Calculations on Rb2Ba5MgFe4W2O19 (space group P63mc) with r2SCANh (remark: the magnetic order is undecided) yield a magnetic moment per atom of 0.0 μ_B/atom.
Calculations on CuMnFeO4 (space group P4122, no. 91) with DFT-r2SCAN yield a magnetic moment per atom of 0.0 μ_B/atom.
With DFT-r2SCAN, we obtain for MnAl2Sn (space group P42/mnm, no. 136) a magnetic moment per atom of 0.0 μ_B/atom.
With DFT-r2SCAN, we obtain for Mn4Ni3Cu8Au (space group Amm2, no. 38) a magnetic moment per atom of 0.0 μ_B/atom.
Calculations on ordered BaGe0.5Si0.5P2 (space group Cmc21, no. 36) with DFT-r2SCAN yield a magnetic moment per atom of 0.0 μ_B/atom.
With DFT-r2SCAN, we obtain for Ba2CuZrN3 (space group Cmme, no. 67) a magnetic moment per atom of 0.0 μ_B/atom.
Calculations on YHf3N3 (space group Pnnm, no. 58) with DFT-r2SCAN yield a magnetic moment per atom of 0.0 μ_B/atom.
Calculations on La2FeAlO6 (space group R-3) with r2SCAN+U yield a magnetic moment per atom of 0.0 μ_B/atom.